DFT results

| compound | case | functional | remark | result |
|---|---|---|---|---|
| gaseous AuCl(CO)⁻ | doublet, anion of: carbonylchlorogold | ωB97X-D3(BJ) | - | harmonic normal-mode frequency no. 1 of 6 counted from the lowest 80 cm-1; harmonic normal-mode frequency no. 2 of 6 counted from the lowest 103 cm-1; harmonic normal-mode frequency no. 3 of 6 counted from the lowest 293 cm-1; harmonic normal-mode frequency no. 4 of 6 counted from the lowest 307 cm-1; harmonic normal-mode frequency no. 5 of 6 counted from the lowest 475 cm-1; harmonic normal-mode frequency no. 6 of 6 counted from the lowest 1845 cm-1 |
| O/MoSi2(10-11) (atomic adlayer, Si-terminated hexagonal-phase substrate) | slab cell with a surface area of 1.07 nm² | rev-vdW-DF2 | not checked against measurements; the surface itself rearranges; at best metastable in rev-vdW-DF2 | average formation energy per adsorbed species at 20.6 per square nanometre, relative to O2 in the gas phase -3.55 eV |
| reaction AlH3(N(CH3)3)* → AlH2(N(CH3)3)* + H* on Ir(111) precovered with 11.6 Al per nm² | slab cell with a surface area of 1.03 nm² | rev-vdW-DF2 | this method missed its lab check on clean surfaces' barriers; the surface itself rearranges; an adsorbed state may be short-lived; the search may have missed a lower arrangement of the layer; no saddle, as the path falls straight to the products | maximum energy along the proposed reaction path, relative to the adsorbed reactant 0.01 eV |
| germanium–iridium neutral-atom pair in isolation | lowest-energy state found, with respect to the isolated atoms | scalar-relativistic CCSD(T) | not checked against measurements; lacks spin-orbit coupling, which matters here | interatomic potential at 1 Å 189.3 eV; interatomic potential at 1.1 Å 118.1 eV; interatomic potential at 1.2 Å 72.64 eV; interatomic potential at 1.3 Å 43.92 eV; interatomic potential at 1.4 Å 25.66 eV; interatomic potential at 1.5 Å 14.00 eV |